Task: estimate the r2SCAN meta-GGA result for D03 Ta3W in Fm-3m.
Answer: unscreened plasma energy ħω_pl 8.4 eV, rms Fermi velocity 0.69 ×10⁶ m/s, N(EF) for both spins 0.97 per eV per atom, EPC constant λ 0.65, transport electron-phonon coupling constant 0.63 and median phonon energy weighted by α_tr²F(ω)/ω 16 meV

Task: estimate the PBEsol + SOC result for Zr6Bi2P in P-62m.
Answer: ħω_p,a 1.8 eV and plasma energy along the c axis 2.8 eV

Task: estimate the r2SCAN meta-GGA result for ZrNbC2 in R-3m.
Answer: unscreened plasma energy ħω_pl 5.7 eV, rms Fermi velocity 0.70 ×10⁶ m/s, ħω_ln 32 meV, ħω̄_2 45 meV, λ⟨ω²⟩ 1300 meV² and phonon energy at which the cumulative electron-phonon coupling λ(ω) reaches half its total 27 meV

Q: What does r2SCAN meta-GGA give for Zr3Cu2Zn in Fd-3m?
A: The unscreened plasma energy ħω_pl is 2.4 eV, the rms Fermi velocity is 0.21 ×10⁶ m/s, the N(EF) for both spins is 0.87 per eV per atom, the EPC constant λ is 1.03, the transport electron-phonon coupling constant is 1.00 and the median phonon energy weighted by α_tr²F(ω)/ω is 11 meV.